We ran HISS on Rh_{Hf} in monoclinic hafnia [P21/c, monoclinic] (total magnetic moment 0 μB for q = -3 and 1 μB for q = -4, metastable configuration at q = -3) (remark: a lower electronic state was found; one charge is never the lowest (negative U); such values missed their lab check) and found that its vertical photoionization energy for electron emission from charge state -4 is 2.53 eV.
We ran DFT (r2SCAN) on Ge_{Si} in β-silicon nitride (spin magnetic moments of 0 and 1 μB in charge states 0 and -1, respectively) (remark: one charge is never the lowest (negative U); such energies were too low in their lab check) and found that its vertical photoionization energy for electron emission from charge state -1 is 1.67 eV and its vertical optical emission energy, defect to valence band, charge -1 before capture is 3.32 eV.
We ran HISS on Al_{In} in bixbyite indium(III) oxide (6-fold O-coordinated In site, mean distance 2.18 Å, total magnetic moment 1 μB for q = +1 and 0 μB for q = 0, metastable configuration for q = +1) (remark: the host also self-traps holes; such values missed their lab check) and found that its vertical absorption energy for exciting a valence band electron to the defect at charge +1 is 2.30 eV.
When Al_{Zr} in monoclinic zirconium dioxide (spin magnetic moments of 2 and 1 μB in charge states +1 and 0, respectively) is calculated with hybrid DFT (HSE06) (remark: the same atoms are lower as another defect; the host also self-traps holes; such energies were too low in their lab check), the vertical absorption energy for exciting a valence band electron to the defect at charge +1 is 1.75 eV.
When N on O's site in InGaZnO4 [P2/m] (with its cations ordered, on the O site with 3 In + 1 Zn neighbours at a mean 2.12 Å, net spin 1 μB at charge +4 and 2 μB at charge +3, in a metastable form at charge +3) is calculated with HISS (remark: it has rearranged away from the named sites; one charge is never the lowest (negative U); an unsure charge correction; such values missed their lab check), the vertical photoionization energy for electron emission from charge state +3 is 2.11 eV and the vertical optical emission energy, defect to valence band, charge +3 before capture is 1.93 eV.
We ran DFT (r2SCAN) on interstitial Ir in wurtzite GaN [P63mc] (net spin 0 μB at charge +1 and 1 μB at charge 0) (remark: a lower electronic state was found; such energies were too low in their lab check) and found that its vertical photoionization energy for electron emission from charge state 0 is 1.88 eV and its vertical optical emission energy, defect to valence band, charge 0 before capture is 0.49 eV.
When Br on O's site in alpha-quartz SiO2 [P3221] (net spin 1 μB at charge 0 and 0 μB at charge -1) is calculated with DFT (r2SCAN) (remark: such energies were too low in their lab check), the vertical photoionization energy for electron emission from charge state -1 is 4.21 eV and the vertical optical emission energy, defect to valence band, charge -1 before capture is 2.40 eV.
When interstitial C in beta-Ga2O3 [C2/m] (net spin 1 μB at charge +1 and 0 μB at charge 0, in a metastable form at charge +1) is calculated with DFT (r2SCAN) (remark: one charge is never the lowest (negative U); such energies were too low in their lab check), the vertical photoionization energy for electron emission from charge state 0 is 2.05 eV.